Q: What does HSE06+D3 give for CsAgCdTeSe (Pnma)?
A: The magnetic moment is 0.0 μB per atom.

Q: What does r2SCANh give for orthorhombic Lu2W3O12?
A: The electronic dielectric constant is 2.66, the lowest zone-center optical phonon frequency is 31 cm⁻¹ and the highest optical phonon frequency for q → 0 including the nonanalytic term is 1041 cm⁻¹.

Q: What does r2SCAN give for Sr2OBr2 (Ibam)?
A: The formation energy is -2.7 eV/atom.

Q: What does r2SCAN give for ordered Cd0.5Zn0.5Se0.5S0.5 (R3m)?
A: The magnetic moment is 0.0 μB per atom.

Task: estimate the Boltzmann transport at a constant relaxation time (r2SCAN's bands fitted to HSE06's, with spin-orbit coupling) result for hexagonal SrNiO3 (P63/mmc) (temperature: 600, bands: hse06, doping: 21).
Answer: n-type Seebeck coefficient S (CRTA, n = 10²¹ cm⁻³, T = 600 K) -191 μV/K, conductivity mass for n-type doping of 10²¹ cm⁻³ at 600 K 2.18 mₑ, complexity factor N_v*K* for n-type doping of 10²¹ carriers/cm³ at 600 K 2.9, (S²σ)_max for electron doping (CRTA, τ = 10 fs, T = 600 K) 46.9 μW/(cm K²), maximum n-type power factor along the best axis at 600 K (τ = 10 fs) 75.9 μW/(cm K²) and best-to-worst-axis S²σ ratio at 600 K, at the electron concentration that maximises the best-axis S²σ 2.3

Task: estimate the r2SCAN result for Ge4Mo3N9 (R3m).
Answer: theoretical density 6.44 g/cm^3, energy above the convex hull of competing phases 48 meV atom⁻¹, atomization energy per atom 5.05 eV/atom and DOS at the Fermi level 0.08 per eV per atom

Task: estimate the r2SCAN result for LiMgAlO3 (Imm2) (temperature: 300).
Answer: highest principal lattice thermal conductivity (LTC) at 300 K from an r2SCAN phonon BTE calculation 28.97 W/mK, directionally averaged lattice thermal conductivity κ_l at 300 K for a monoisotopic composition (Peierls–Boltzmann equation, r2SCAN) 23.51 W/mK, four-phonon contribution to the total scattering rate of heat-carrying phonons at 300 K (BTE, r2SCAN) 9.0 %, phonon MFP at 50% of cumulative κ_L at 300 K from the Boltzmann transport equation with r2SCAN 47.3 nm, lattice contribution to the thermal conductivity along a at 300 K (Boltzmann transport, r2SCAN functional) 28.97 W/mK and b-axis lattice thermal conductivity at 300 K from the Boltzmann transport equation with r2SCAN 23.52 W/mK

Q: What does HSE06 give for α-SnSe?
A: The computed energy gap is 1.0 eV.
In experiments on it, the band gap is 0.9 eV (Pnma, indirect).

Q: What does r2SCAN+rVV10 give for Rb2SnCl2F2 (Pnma)?
A: The energy above the convex hull of competing phases is 14 meV atom⁻¹.

Task: estimate the r2SCAN result for Ba4Pb3Ti4Nb4O24 (P-42m).
Answer: formation energy -2.9 eV/atom

Q: What does r2SCAN give for Ni4BeSi (C2/m)?
A: The bulk modulus K is 215 GPa.

Task: estimate the r2SCAN result for Nd3Sc2Al3O12 (Ia-3d).
Answer: shear modulus μ 89 GPa and E 226 GPa